At the PBEsol on HSE06 geometries level, the point defect Mn_In in bixbyite diindium trioxide (charge 0, spin 2, on the In site with 6 O at a mean 2.19 Å, about C2 symmetry, nucleus: In with 6 O at 2.14 to 2.20 Å, 3.39 Å from the atom with the most spin, mean of 2 alike) (remark: the isotropic part lacks core polarization) shows an isotropic ¹¹⁵In hyperfine coupling a of 30.9 MHz and an axial ¹¹⁵In hyperfine coupling b (A∥ = a + 2b) of 0.54 MHz. At the r2SCAN on HSE06 geometries level, Hf on In's site next to interstitial O in InGaZnO4 (P2/m) (Ga and Zn ordered in rows, charge 0, spin 1/2, on the In site with 6 O at a mean 2.19 Å, about Cs symmetry, nucleus: In with 6 O at 2.09 to 2.25 Å, 4.45 Å from the atom with the most spin, mean of 2 alike) (remark: this charge is never the stable one; the isotropic part lacks core polarization) shows an isotropic ¹¹⁵In hyperfine coupling a of 20.3 MHz and an axial ¹¹⁵In hyperfine coupling b (A∥ = a + 2b) of 2.11 MHz.